First-principles data

When a C atom (bonded to 3 H and C; one of 2 alike) of intact adsorbed ZnEt2 on amorphous HfO2 with 6.7 F atoms/nm² (surface coverage 0.84 nm⁻²) is calculated with r2SCAN on r2SCAN+rVV10 geometries (remark: one small patch, and a learned potential made the glass; the surface is metastable, as it has a lower form; a bond of the surface opens), the Bader effective charge of carbon in the ground state is 0.03 e, the Bader charge of C with the core hole (hole charge included) is -1.05 e, the adsorbate Bader electron gain in the core-hole state (overstates charge transfer) is 0.13 and the initial-state C 1s CLS range over like atoms (max − min) is 0.28 eV.
We ran transition-state theory on HSE06-D3(BJ)//r2SCAN+rVV10 on the reaction O-SiHMe2* + NH3 → O-SiMe2(NH2)* + H2 (co-reactant's ligand exchange; following O-H* + SiH2Me2 → O-SiHMe2* + H2; the grafted Si is bonded to one O of the surface) on α-cristobalite SiO2(101) with 4.9 single silanols per nm² (1.63 nm² cell) (remark: r2SCAN+rVV10 missed its lab check on barriers) and found that its log10 surface reaction rate constant (s⁻¹, from the adsorbed state, 300 °C) is -1.3 and its log10 surface reaction rate constant (s⁻¹, from the adsorbed state, 400 °C) is 0.5.
We ran B2GP-PLYP-D3(BJ)//ωB97X-D3(BJ) on the process e⁻ + SbCl2(NiPr2) → SbCl2 + NiPr2⁻ (dissociative attachment, gas phase) (remark: not checked against measurements) and found that its minimum energy thermochemically required for the reaction at 0 K is 1.74 eV.
When a C atom (in C5H9N2, which has no bond to the surface; bonded to H, C and N; one of 2 alike) of reacted 1,3-dimethylimidazol-2-ylidene (turned into C5H9N2 (with H from the slab, with no bond to the surface)) on TiO2(001) (anatase, hydroxylated, terminal OH at 4.7 nm⁻²) (surface coverage 0.78 nm⁻²) is calculated with r2SCAN+rVV10 (remark: the real surface's full reconstruction is left out; other products may be lower), the d(C–H) is 1.08 angstrom, the bonded C–C distance is 1.36 angstrom, the d(C–N) is 1.38 angstrom and the vertical offset Δz from the highest non-H atom of the pre-adsorption surface is 1.9 angstrom.
When the gas-phase dissociative electron attachment e⁻ + Hf(SiCl3)(NMe2)3 → Hf(NMe2)3 + SiCl3⁻ is calculated with ωB97M-V//ωB97X-D3(BJ) (remark: not checked against measurements), the minimum energy thermochemically required for the reaction at 0 K is 0.64 eV.
We ran r2SCAN ΔSCF on HSE06 geometries on a Zr atom (bonded to 5 O at 2.09 to 2.22 Å and 1 Al at 3.03 Å; 2.0 Å from the defect's centre; 0.9 Å into the amorphous ZrO2 from the interface) at an O vacancy (charge -1; spin moment 1 μB; 0.1 Å into the amorphous Al2O3 from the interface) in a stack of amorphous ZrO2 on an amorphous Al2O3 substrate (remark: atoms' shifts narrowly missed their lab check; one small model of the interface; the mean of any spin-split line) and found that its zirconium 3d binding energy minus its average over the interior of the amorphous ZrO2 lacking the defect is -1.69 eV.
We ran r²SCAN on Pt migration by the interstitial mechanism in wurtzite BeO [P63mc] (path: the lowest for long-range travel within one plane, charge 0) (remark: a rival form or path lies close; not checked against measurements) and found that its pressure derivative of the migration barrier, dE_m/dP is -0.5 Å^3, its dE_m/dε for in-plane biaxial strain, (001) plane (ε > 0 in tension) is 83 meV/%, its minimum strain derivative of the migration barrier over orientations, uniaxial stress along [100] (tensile strain positive) is 9 meV/% and its maximum strain derivative of the migration barrier over orientations, uniaxial stress along [100] (tensile strain positive) is 50 meV/%.
When one impact of a neutral 35 eV Ar atom on GaN(0001), with three Cl for every four top Ga atoms (incident along the normal, on a line that passes 1.42 Å from Cl 1.8 Å above the top and 0.16 Å from Ga 0.1 Å below the top, slab at 0 K) is calculated with r2SCAN molecular dynamics (remark: the total energy wasn't well conserved; one trajectory, not a mean), the largest recoil energy imparted to any one nitrogen atom of the target is 1.98 eV, the largest recoil energy imparted to any one gallium atom of the target is 5.65 eV and the largest recoil energy imparted to any one chlorine atom of the target is 7.59 eV.